DFT results

compound  space group  system  theory  remark  result
ordered Ta₀.₅Nb₀.₅W₃  Imm2, No. 44  -  SevenNet-l3i5 (machine-learned potential)  -  volume 16 Å³/atom
Hf5S8Se2  -  neutral Se vacancy in a sheet, 30-atom cell, from the pure elements  r2SCAN+D3(BJ)  doubtful: it includes the strain energy of another functional's geometry  formation energy 3.9 eV
LiTl (110) surface  Pm3̄m, No. 221  slab thickness = 16.9 Å  r2SCAN meta-GGA  -  work function 3.5 eV
ordered BeHg₀.₅Zn₀.₅S₂ (010) surface  Cm, No. 8  slab thickness = 3.7 Å  HSE06 hybrid DFT  -  surface energy 0.2 J/m2
tetragonal CaWO₄  -  Sb_W, 12.5% Sb doping  GGA-PBEsol  -  net spin moment of the cell 0.992 μB; largest spin moment on one atom 0.083 μB
Y3RuO7  C2221  Zr substituting for Y (6-fold site), 1 in 12  GGA-PBEsol  not the ground state  net spin moment of the cell 11 μB; largest spin moment on one atom 1.568 μB
Co₈Pt  I4/mmm, No. 139  -  GGA-PBEsol  -  net magnetic moment 1.5 μB/atom
WMoRu4Ir2  Amm2  neutral Mo vacancy, 32-atom cell  r2SCAN+rVV10+SOC  -  density of states within about 0.4 eV of the Fermi level 0.808 states/eV per atom